Simulation summary

## HfGe3O8 (P2/m), Si substituting for Ge (site 2 of 2), 1 in 12
HSE06 results
remark: doubtful: two programs disagree under PBEsol
energy of substitution: -2.67 eV

## cubic Ti₄Co₇Ge₆ (Im3̄m), tantalum atom occupying a titanium lattice site, 1 of 8 replaced
PBEsol results
energy of substitution: 0.96 eV

## TaTi3C4 (Pm-3m), B substituting for C (next to 2 Ta and 4 Ti), 1 in 16
r2SCAN+SOC results
remark: doubtful
energy of substitution: 0.77 eV

## ZnCd3Se4 (P-43m), V substituting for Zn, 1 in 4
vdW-DF-cx results
remark: doubtful: it includes the strain energy of another functional's geometry
energy of substitution: 1.38 eV

## orthorhombic YbCuSb (Cmc2₁), bismuth atom occupying an antimony lattice site, 1 of 8 replaced
PBEsol results
remark: doubtful
energy of substitution: 0.63 eV

## rhombohedral Ba₂Mg₁₇ (R3̄m), calcium atom occupying a barium lattice site, 1 of 4 replaced
HSE06 results
energy of substitution: 0.55 eV

## monoclinic CaNi₄Ga₈ (C2/m), germanium atom occupying a gallium lattice site (site 3 of 4), 1 of 16 replaced
MACE-MPA-0 (machine-learned potential) results
energy of substitution: 0.44 eV

## monoclinic Sn₂Si₅ (C2/m), bismuth atom occupying a silicon lattice site (site 2 of 5), 1 of 30 replaced
PBEsol results
energy of substitution: 0.61 eV

## monoclinic Ti₃WGe₄Si₄ (P2), hafnium atom occupying a titanium lattice site (next to 6 Ge, 4 Si, 2 Ti and 2 W), 1 of 6 replaced
r2SCAN+SOC results
remark: doubtful: it includes the strain energy of another functional's geometry
energy of substitution: 0.17 eV

## trigonal In₃Ga₃P₂As₄ (P3m1), silicon atom occupying an indium lattice site (next to 4 P), 1 of 9 replaced
r2SCAN results
remark: doubtful
energy of substitution: 1.16 eV

## tetragonal CaPtIn₅ (P4/mmm), iron atom occupying a platinum lattice site, 1 of 4 replaced
HSE06 results
energy of substitution: 2.42 eV

## monoclinic KBa₂BiO (P2/m), chlorine atom occupying an oxygen lattice site, 1 of 6 replaced
r2SCAN+D3(BJ)-ATM results
energy of substitution: 1.50 eV